Simulation summary

DFT (r2SCAN) gives interstitial manganese in gallium nitride (remark: a lower state may be missing) a m_loc(Mn), q = +1, PAW-sphere projection of 3.42 μ_B and a m_loc(Mn), q = 0, PAW-sphere projection of 2.71 μ_B.